HSE06 hybrid DFT predicts that Hf3AuN in Pm-3m has a Hill-averaged Poisson ratio of 0.263, a longitudinal wave speed c_L in a polycrystal of 4.698 km/s, a transverse sound velocity v_t of the polycrystalline aggregate of 2.663 km/s and a Debye temperature Θ_D from the average sound velocity of 343.4 K.